crystal & symmetry & theory & migration barrier for I by vacancies along the easiest path [eV] \\
\hline
lead gold iodide (Pb$_2$AuI$_7$) & P$\bar{1}$, triclinic & r²SCAN+rVV10 (on a learned potential's structures, which DFT didn't relax again where its forces were small, with any size correction from that potential's own relaxations) & 0.507 \\